Simulation summary

RhAuPb4 (I422), +0.8% uniaxial strain along [110] by PET-OMAD-S (machine-learned potential) -> volume 23.4 Å³ per atom
ordered VTa$_{0.5}$Nb$_{0.5}$O$_{4}$ (C2/m), -3% uniaxial strain along [100] by PBE -> lattice constant a 9.159 Å, lattice constant b 6.068 Å, lattice constant c 4.804 Å, density 6.267 g/cm³, mean distance to the nearest neighbour 1.999 Å, shortest distance from Nb to its first shell of neighbours 1.994 Å
Nb2WMo2 (R-3m), -3% biaxial strain in the (0001) plane by PBEsol -> density of states within about 0.2 eV of the Fermi level 0.514 states/eV per atom, mean in-plane stress, positive in tension -9.909 GPa
Sn$_{2}$W (P6$_{2}$22) by PBE -> energy of formation 0.52 eV per atom
Pb$_{2}$AlPd$_{3}$I$_{2}$ (Imm2) by LDA -> energy of formation -0.37 eV per atom
Cr$_{2}$As (P4/nmm), +2% biaxial strain in the (001) plane by PBE (remark: doubtful) -> net moment 0.00 μB per atom
zinc-blende ZnS (F-43m), -1% biaxial strain in the (111) plane by GW (G0W0 from LDA) -> calculated smallest direct gap 3.192 eV [observed: unstrained ZnS (sphalerite, F-43m): band gap = 3.6 eV]
Hg$_{2}$Pr (P6/mmm), +3.6% shear strain between [1-100] and [0001] by SCAN (remark: not the ground state; doubtful: it relaxed to a cell whose proportions differ from the given one's by over 8%) -> net moment 0.86 μB per atom